Calculated properties

Task: estimate the PBE+D3(BJ) result for stage-2 lithiated graphite (LiC12).
Answer: volume per atom 8.6 Å3/atom

Task: estimate the PBE result for tetragonal WSi2(110) in I4/mmm (13.6 Å slab).
Answer: workfunction 4.31 eV
Experimentally, WSi2 (I4/mmm) has a work function of 4.7 eV (approximate mid-value of reported values).

Task: estimate the r2SCAN result for CaF2-type CoSi2(111) (15.3 Å slab).
Answer: surface formation energy 1.67 J m⁻²

Q: What does optB88-vdW give for Hf2ZrSnO8 in Cm?
A: The formation energy from the elements is -3.28 eV/atom.

Q: What does rSCAN give for a (110) slab of IrCuAl2 (~8 Å thick)?
A: The calculated E_g is 0.00 eV.

Task: estimate the PBE result for a La-for-Ca substitution (6-fold site) in Ca3AsSb in Pmm2 (5.56% La-doped, at a (001) biaxial strain of -1% (ordered structure's axes)) (remark: doubtful).
Answer: cell spin magnetic moment 0.335 μ_B and largest atomic spin magnetic moment 0.032 μ_B

Q: What does PBEsol give for InAlCTe in R3m?
A: The formation energy from the elements is 0.34 eV/atom.

Q: What does SevenNet-0+D3(BJ) (machine-learned potential) give for an As-for-Se substitution in beta-InSe in P63/mmc (substituted fraction x = 1/16)?
A: The ΔE_sub is 1.34 eV.

Task: estimate the LAK result for an Ag-for-Pd substitution (site 1 of 2) in Pd3Li3Al2 in Pmm2 (substituted fraction x = 1/12).
Answer: average DOS within approximately ±0.4 eV of the Fermi level 0.372 states/eV per atom

Q: What does PBEsol give for In2GaP3(11-20) in P3m1 (8.1 Å slab)?
A: The surface formation energy is 0.67 J m⁻².

Task: estimate the PBE result for Pt3Rh5 in I4/mmm.
Answer: average DOS within approximately ±0.4 eV of the Fermi level 1.616 states/eV per atom

Task: estimate the r2SCAN result for L12 Fe3Pt(111) (6.5 Å slab) (remark: doubtful: it includes the strain energy of another functional's geometry).
Answer: surface formation energy 2.07 J m⁻²

Q: What does WC give for a sheet of PtS2?
A: The calculated largest gap near E_F is 1.788 eV and the calculated E_LUMO − E_HOMO is 1.788 eV.

Task: estimate the LDA result for KAlTe2(101) in I4/mcm (5.3 Å slab).
Answer: ionisation energy 4.69 eV

Task: estimate the WC result for ordered Ge0.5Si0.5O2(010) in Cmmm (12.3 Å slab).
Answer: electron affinity χ 5.33 eV

Task: estimate the PBEsol result for a neutral La vacancy in hexagonal La2O2S (calculated in a cell of 30 atoms) (remark: doubtful: the moment doesn't fit the electron count, so bands are partly filled on this k-mesh).
Answer: calculated largest gap near E_F 2.924 eV and calculated E_LUMO − E_HOMO 0.000 eV

Task: estimate the revTPSS result for a Bi-for-Se substitution (site 2 of 7) in ordered WS0.25Se1.75 in P3m1 (substituted fraction x = 1/21) (remark: doubtful: the moment doesn't fit the electron count, so bands are partly filled on this k-mesh).
Answer: cell spin magnetic moment 0.624 μ_B and largest atomic spin magnetic moment 0.110 μ_B

Task: estimate the PBE result for YF3(10-10) in P-3m1 (17.0 Å slab).
Answer: electron affinity χ 1.58 eV

Task: estimate the r2SCAN+D4+SOC result for the (10-10) surface of NaHg2 in P6/mmm (13.4 Å film).
Answer: average DOS within approximately ±0.2 eV of the Fermi level 0.400 states/eV per atom

Task: estimate the PBEsol result for Ni substituting for Pt in Pt2Si in I4/mmm (1 in 16).
Answer: average DOS within approximately ±0.4 eV of the Fermi level 0.289 states/eV per atom

Q: What does HSE06 give for ScNbSi2(100) in Pmn21 (3.7 Å slab) (remark: doubtful: the step to a band edge, which was taken from another method's bands, may not hold here)?
A: The ionisation energy is 4.17 eV.

Q: What does MACE-MPA-0 (machine-learned potential) give for CsCl-type NiMn(110) (10.3 Å slab)?
A: The surface formation energy is 1.71 J m⁻².

Q: What does LDA give for FeCoNi2B2(110) in Fmm2 (5.4 Å slab)?
A: The average DOS within approximately ±0.2 eV of the Fermi level is 0.982 states/eV per atom, the spin polarization P close to the Fermi level is -46.33 % and the largest atomic spin magnetic moment is 2.691 μ_B.

Q: What does HSEsol give for Al2CS(11-20) in R3m (3.4 Å slab)?
A: The calculated E_g is 2.62 eV.